Calculated properties

Formula  Case  Method  Remark  Result
interstitial H near the interface of Al2O3 on As-terminated In0.5Ga0.5As(001)  1.6 Å into the In0.5Ga0.5As from interface 2, the lower As-terminated (001) face of In0.5Ga0.5As against Al2O3, bonded to 1 As at charge +1, bonded to 1 As at charge -1, Fermi level at the VBM of In0.5Ga0.5As, against H2 molecules  r²SCAN  one site in one model; its depth differs with its charge; not checked against measurements  formation energy of the defect with charge q = -1 0.62 eV
a-Al$_{2}$O$_{3}$ with surface OH (rearranged structure) after OH → Br exchange at 3.6 sites/nm²  reaction OH(surface) + HBr(g) → Br(surface) + H2O(g), 1.11 nm² cell  r²SCAN+rVV10  not checked against measurements; a rebuilt layer, which a real surface needn't reach; one patch of a glass that a learned potential made  mean energy change of the reaction on going from zero to this coverage -0.15 eV; interval-averaged reaction energy (coverage from 1.8/nm² to the current coverage) -0.07 eV